First-principles data

compound & space group & functional & shear modulus (VRH average) [GPa] & polycrystalline Young's modulus (Hill) [GPa] & elastic constant C11 [GPa] & elastic constant C12 [GPa] & elastic constant C13 [GPa] & elastic constant C33 [GPa] \\
\hline
tetragonal VPtGa & No. 107 & PET-OMat-S (machine-learned potential) & 63.00 & 168.8 & 294.4 & 89.52 & 151.4 & 207.9 \\